Computed values

amorphous SiO2 with 4.1 OH/nm², reaction O-[C3H9Si]* + MoO2Cl2 → O-MoO2Cl* + [C3H9Si]Cl at a full inhibitor layer of (diethylamino)trimethylsilane (bound by SiMe3(NEt2) + H* → SiC3H9* + C4H11N; 2.8 per nm²), less one molecule per cell,, 1.45 nm² cell by HSE06-D3(BJ)//r2SCAN+rVV10 (remark: not checked against measurements; one patch of a glass that a learned potential made; the slab has a lower form) => transition-state energy (relative to the separated reactants) 0.97 eV, activation barrier (from the adsorbed state) 1.60 eV, reaction energy (from the separated reactants to the adsorbed products) -0.47 eV, reaction energy (from the separated reactants to the separated products) 0.23 eV